{"formula": "Si(100)-(2×1), with one H on each dimer atom, carrying the product of Mo(cht)(CO)3 → Mo(cht)(CO)2* + CO", "case": "reaction Mo(cht)(CO)2* + H2 → MoH(CO)2(cht·H)* (and then MoC9H10O2 leaves to the gas), 1.18 nm² periodic slab model", "xc": "r2SCAN+rVV10", "remark": "not checked against measurements", "reaction barrier from the adsorbed state [eV]": 1.13, "ΔE‡ relative to the separated reactants [eV]": 1.07, "reaction energy from the separated reactants to the adsorbed products [eV]": 0.46, "reaction energy including product desorption, relative to the separated reactants [eV]": 0.99, "by-product desorption energy [eV]": 0.53}
{"formula": "amorphous SiO2 with 4.1 OH per nm²", "case": "reaction OH* + Si(OH)(OtBu)3 → C12H27O4Si* + H2O (Si(OH)(OtBu)3 = tris(tert-butoxy)(hydroxy)silane) at a full inhibitor layer of (dimethylamino)trimethylsilane (bound by SiMe3(NMe2) + H* → SiC3H9* + C2H7N; 2.8 per nm²), less one molecule per cell,, 1.45 nm² cell, gas at 10 Pa", "xc": "transition-state theory on rev-vdW-DF2//r2SCAN+rVV10", "remark": "not checked against measurements; one patch of a glass that a learned potential made; the slab has a lower form; with estimated vibrations", "log10 of the net rate per site in s⁻¹ at 150 °C, for this reaction in the absence of competing ones": -12.0, "log10 of the net rate per site in s⁻¹ at 250 °C, for this reaction in the absence of competing ones": -10.4, "log10 of the net rate per site in s⁻¹ at 350 °C, for this reaction in the absence of competing ones": -9.2}
{"formula": "bare (0001) face of ruthenium", "case": "reaction Ru(tmm)(CO)3 → Ru(tmm)(CO)2* + CO* (Ru(tmm)(CO)3 = tricarbonyl(trimethylenemethane)ruthenium) at a full inhibitor layer of phenylphosphonic acid (bound by PhPO3H2 → PC6H6O3* + ½ H2; 1.9 per nm²), less one molecule per cell,, 1.57 nm² supercell, gas pressure 10 Pa", "xc": "transition-state theory on r2SCAN+rVV10", "remark": "not checked against measurements; from a constrained structure, not a true saddle; no saddle was found; the product can fall back, so it assumes a further step that takes 1 s; with estimated vibrations", "log10 of the net rate per site in s⁻¹ at 150 °C, for this reaction in the absence of competing ones": 1.3, "log10 of the net rate per site in s⁻¹ at 250 °C, for this reaction in the absence of competing ones": 1.0, "log10 of the net rate per site in s⁻¹ at 350 °C, for this reaction in the absence of competing ones": 0.9}
{"formula": "Cu2O(100) with 5.6 bridging OH per nm² (a model of copper's native oxide), carrying the product of O-H* + Mo(NtBu)2(NMe2)2 → O-Mo(NtBu)2(NMe2)* + HNMe2", "case": "reaction Mo(NtBu)2(NMe2)* + H2 → MoH(NtBu)(NHtBu)(NMe2)*, 1.43 nm² periodic slab model", "xc": "rev-vdW-DF2//r2SCAN+rVV10", "remark": "not checked against measurements; a higher saddle may lie on the way", "reaction barrier from the adsorbed state [eV]": 0.83, "ΔE‡ relative to the separated reactants [eV]": 0.75}
{"formula": "bare W(110)", "case": "reaction AlCl3 → AlCl2* + Cl* at a full inhibitor layer of butanethiol (bound by BuSH → C4H9S* + ½ H2; 6.1 per nm²), 1.48 nm² cell, gas at 10 Pa", "xc": "transition-state theory on optB88-vdW//r2SCAN+rVV10", "remark": "not checked against measurements; from a constrained structure, not a true saddle; the inhibitors move aside, over an unknown barrier; the top may be a constrained point on the way into the layer; with estimated vibrations", "log10 of the net rate per site in s⁻¹ at 150 °C, for this reaction in the absence of competing ones": -30.8, "log10 of the net rate per site in s⁻¹ at 250 °C, for this reaction in the absence of competing ones": -24.7, "log10 of the net rate per site in s⁻¹ at 350 °C, for this reaction in the absence of competing ones": -20.6}
{"formula": "amorphous WO3 with 4.1 OH per nm² (a model of tungsten's native oxide)", "case": "reaction MoCl5 → MoCl4* + Cl* at a full inhibitor layer of 3-hexyne (bound by hexyne + H* → C6H11*; 2.7 per nm²), less one molecule per cell,, 1.46 nm² cell, gas at 10 Pa", "xc": "transition-state theory on optB88-vdW//r2SCAN+rVV10", "remark": "not checked against measurements; one patch of a glass that a learned potential made; the product can fall back, so it assumes a further step that takes 1 s; with estimated vibrations", "log10 of the net rate per site in s⁻¹ at 250 °C, for this reaction in the absence of competing ones": -2.8, "log10 of the net rate per site in s⁻¹ at 400 °C, for this reaction in the absence of competing ones": -5.2, "log10 of the net rate per site in s⁻¹ at 550 °C, for this reaction in the absence of competing ones": -6.7}
{"formula": "amorphous HfO2 with 6.7×10¹⁴ OH/cm²", "case": "reaction [C4H9S]* + GaMe3 → Me* + [C4H9S]GaMe2 (GaMe3 = trimethylgallium) at a full inhibitor layer of butanethiol (bound by BuSH + OH* → C4H9S* + H2O; 3.3 per nm²), 1.19 nm² periodic slab model", "xc": "rev-vdW-DF2//r2SCAN+rVV10", "remark": "not checked against measurements; from a constrained structure, not a true saddle; one patch of a glass that a learned potential made; the products lie above the transition state", "ΔE‡ relative to the separated reactants [eV]": 0.36}
{"formula": "bare (111) face of copper", "case": "reaction Mn(EtCp)2 → C14H17Mn* + H* (by C-H scission; Mn(EtCp)2 = bis(ethylcyclopentadienyl)manganese), 0.88 nm² periodic slab model", "xc": "rev-vdW-DF2//r2SCAN+rVV10", "remark": "r2SCAN+rVV10 missed its lab check on barriers; crowded by its periodic images; includes a change of spin, on which the methods differ by about 1 eV", "reaction barrier from the adsorbed state [eV]": 0.74}